Calculated properties

| Crystal | Space group | System | Method | Result |
|---|---|---|---|---|
| AlSi₂C₂N | P3m1 | B-for-C substitution | r²SCAN, against HSE06's band edges | donor ionization energy 2.60 eV; dopant acceptor ionization energy EA − EV 1.17 eV; ionization energy of the deepest defect level, measured from the nearer band edge 1.17 eV |
| CsTa₈Si₂Te₈ | P422 | - | DFT (r2SCAN) | magnetic moment per atom 0.00 Bohr magnetons per atom |
| PbSbTeSeI | P321 | - | r²SCAN+rVV10 | magnetic moment per atom 0.00 Bohr magnetons per atom |
| K16N16O16ClF31 | P1 | - | r²SCANh | formation energy from the elements -1.40 eV/atom |
| TaNbO₅ | C2 | - | G0W0 from r²SCAN (with r²SCAN's spin-orbit coupling added) | calculated min. direct gap (G0W0, incl. SOC) 4.57 eV; calculated difference between the direct and fundamental band gaps (G0W0+SOC) 0.12 eV |
| B5C2N5 | P2/c | (001) surface | DFT (r2SCAN) | VBM depth below vacuum 4.80 eV |
| Sc₂MoO₆ | P2/c | F interstitial | r²SCAN, against HSE06's band edges | donor ionization energy 1.65 eV; energy of the defect's acceptor level (E_VBM = 0) 2.21 eV; ionization energy of the deepest defect level, measured from the nearer band edge 1.65 eV |
| MgZnSnGeN₄ | Pc | (0 1 0) slab | DFT (r2SCAN) | E_surf 1.76 J m-2 |